Simulation summary

Formula  Symmetry  Functional  Reflectance at 450 nm [%]  Reflectance at 550 nm [%]  Reflectance at 633 nm [%]  Reflectance at 650 nm [%]
HfPd₃Ga₂  #164  r²SCAN  40  46  48  50
Ca₃Au₈Sb  #160  r²SCAN  54  55  61  62
CaY₂Sn₂  #127  r²SCAN  47  49  46  46
Ag₂Au₃S₃  #5  r2SCAN+rVV10  33  25  24  24
VW₂B₂  #127  r²SCAN  53  58  57  58
Ca2Zn4SnGe3  P-4m2  r²SCAN  57  50  50  50
Ta₃Au  #123  r²SCAN  51  50  59  61
Y₂CuGe₃  #25  r²SCAN  48  52  56  55
Sc₂MgPd₄Sn  #166  r²SCAN  35  33  50  54
Ca₂Rh₃Bi  #166  r²SCAN  48  58  66  67
Pd₂ZrAl  #166  r²SCAN  38  40  42  43
Sc₂IrIn₈  #123  r²SCAN  58  62  62  63
SrAu₃  #62  r²SCAN  44  50  58  59
Y4Ga2N  I4/mmm  r²SCAN  40  44  47  50
Sc₃Rh₂Ga₄  #12  r²SCAN  46  50  53  53
SrLaCu₂Si₂  #164  r²SCAN  31  49  53  53
Y₂Pd₃P  #69  r²SCAN  45  55  58  58
SrPd2Al  R-3m  r²SCAN  45  50  62  65
La4Ir2Br  R-3m  r2SCAN+rVV10  30  31  41  45
Zr₂Ru₃In  #123  r²SCAN  51  50  48  48
Sc₆WBi₂  #189  r²SCAN  47  43  56  57
TiVCP  #164  r²SCAN  43  52  53  54
ZrCuAuAl  P63mc  r²SCAN  52  51  47  47
TiAl₂  #65  r²SCAN  48  56  57  57
Mg2HfPd3  P4/mmm  r²SCAN  46  50  57  59
La₄N₃F  #65  r²SCAN  14  10  10  14
Ca₂ZrRh₄As₃  #115  r²SCAN  47  46  47  46
Sr₂Au₄InGe₃  #115  r²SCAN  46  50  53  55
HfMnGa₂  #123  r²SCAN  49  51  52  52
Sc₆As₃TeS₂  #12  r²SCAN  33  29  27  27
ThRh2Si2  I4/mmm  r²SCAN  45  48  49  49
Ba₂ZnTcO₆  #225  r²SCAN  29  22  20  21